DFT results

formula & symmetry & system & theory & remark & result \\
\hline
zincblende AlSb & - & Fe$_{\mathrm{Al}}$ & HSE06 & this method missed its lab check & upper limit of the stable charge-state range 0.00 e; minimum stable charge q$_{min}$ -1 e \\
ferroelectric orthorhombic HfO$_2$ & - & Ba$_{\mathrm{Hf}}$ & r²SCAN with HSE06 band edges & a further charge may be stable & upper limit of the stable charge-state range 0.00 e; minimum stable charge q$_{min}$ -2 e \\
3R-MoS2 & R3m & Ni on Mo's site & HSE06 & this method missed its lab check & upper limit of the stable charge-state range 0.00 e; minimum stable charge q$_{min}$ -2 e \\
ferroelectric LiTaO$_3$ & - & S$_{\mathrm{O}}$ & r²SCAN with HSE06 band edges & a further charge may be stable & upper limit of the stable charge-state range 4 e; minimum stable charge q$_{min}$ 0.00 e \\
zincblende CdS & - & Cu$_{\mathrm{Cd}}$ & DD-RSH-CAM & a further charge may be stable; this method missed its lab check & upper limit of the stable charge-state range 0.00 e; minimum stable charge q$_{min}$ -1 e \\
rutile TiO$_2$ & - & P$_{\mathrm{Ti}}$ & HSE06 & a further charge may be stable; this method missed its lab check & upper limit of the stable charge-state range 1 e; minimum stable charge q$_{min}$ 0.00 e \\
m-ZrO$_2$ & - & K$_{\mathrm{Zr}}$ & r²SCAN with HSE06 band edges & the carriers may be the host's own; a charge may not be stable & upper limit of the stable charge-state range 1 e \\
ordered Hf$_{0.5}$Zr$_{0.5}$O$_2$ & P2$_1$, No. 4 & Al$_{\mathrm{Zr}}$, ordered alloy & HSE06 & not checked against measurements & upper limit of the stable charge-state range 1 e; minimum stable charge q$_{min}$ -1 e \\
bismuth atom replacing selenium in a free-standing 1T-PtSe$_2$ monolayer & - & - & HSE06 & - & largest stable q (signed) 1 e; most negative thermodynamically stable charge -1 e \\
rhombohedral YOF & - & N$_{\mathrm{i}}$ & r²SCAN with HSE06 band edges & a lower state may be missing; a further charge may be stable; the carriers may be the host's own; a charge may not be stable & upper limit of the stable charge-state range 3 e \\
alpha-SnO & - & Co$_{\mathrm{i}}$ & HSE06 & a lower state may be missing; a further charge may be stable; this method missed its lab check & upper limit of the stable charge-state range 1 e; minimum stable charge q$_{min}$ 0.00 e \\
wurtzite zinc oxide & P63mc & B replacing Zn & HSE06 & a further charge may be stable; this method missed its lab check & upper limit of the stable charge-state range 1 e; minimum stable charge q$_{min}$ 0.00 e \\
ZnInGaO$_4$ & R3m, No. 160 & Ce$_{\mathrm{In}}$ & HSE06 & a further charge may be stable; not checked against measurements & upper limit of the stable charge-state range 1 e; minimum stable charge q$_{min}$ 0.00 e \\
rhombohedral AlF$_3$ & - & O$_{\mathrm{i}}$ & HSE06 & a lower state may be missing; this method missed its lab check & upper limit of the stable charge-state range 1 e \\
β-MoSi$_2$ & - & Se$_{\mathrm{Si}}$ & r²SCAN with HSE06 band edges & a charge may not be stable; this method missed its lab check & upper limit of the stable charge-state range 2 e \\
ordered Ga$_{0.125}$Al$_{0.875}$N & Cm, No. 8 & Hf$_{\mathrm{Ga}}$, ordered alloy & DD-RSH-CAM & a lower state may be missing; a further charge may be stable; this method missed its lab check & upper limit of the stable charge-state range 1 e \\
substitutional N at the Cl site in a freestanding β-ZrNCl monolayer & - & - & dielectric-dependent range-separated hybrid r²SCAN & - & largest stable q (signed) 2 e; most negative thermodynamically stable charge -2 e \\
C & Fd-3m & P on C's site & r²SCAN with HSE06 band edges & a further charge may be stable; this method missed its lab check & upper limit of the stable charge-state range 1 e; minimum stable charge q$_{min}$ 0.00 e \\
hexagonal BN & - & Si$_{\mathrm{B}}$ & r²SCAN+rVV10 with HSE06 band edges & this method missed its lab check & upper limit of the stable charge-state range 1 e; minimum stable charge q$_{min}$ -1 e \\
zircon (ZrSiO$_4$) & - & Gd$_{\mathrm{Si}}$ & r²SCAN with HSE06 band edges & the carriers may be the host's own; a charge may not be stable; a further charge may be stable; this method missed its lab check & upper limit of the stable charge-state range 3 e \\
4H-SiC & - & P$_{\mathrm{C}}$, Wyckoff 2a site, 4-fold coordinated by Si, mean neighbour distance 1.89 Å & HSE06 & a further charge may be stable; this method missed its lab check & upper limit of the stable charge-state range 1 e; minimum stable charge q$_{min}$ 0.00 e \\
tetragonal BaTiO$_3$ & - & Si$_{\mathrm{i}}$ & r²SCAN with HSE06 band edges & the perfect host is probably unstable at 0 K; a further charge may be stable; a lower state may be missing & upper limit of the stable charge-state range 4 e; minimum stable charge q$_{min}$ 0.00 e \\
zincblende InP & - & B$_{\mathrm{i}}$ & r²SCAN+rVV10 with HSE06 band edges & a lower state may be missing & upper limit of the stable charge-state range 3 e; minimum stable charge q$_{min}$ 0.00 e \\
hexagonal InN & - & Zn$_{\mathrm{In}}$ & HSE06 & this method missed its lab check & upper limit of the stable charge-state range 0.00 e; minimum stable charge q$_{min}$ -1 e \\